Simulation summary

| formula | case | method | shortest Hf-H bond length between adsorbate and surface [Å] | largest adsorption-induced change in Hf-Cl bond length [Å] |
|---|---|---|---|---|
| HfCl4 adsorbed on Ge(111), with one H on each top Ge atom | coverage 0.80 per nm², intact | r2SCAN+rVV10 | 2.35 | 0.018 |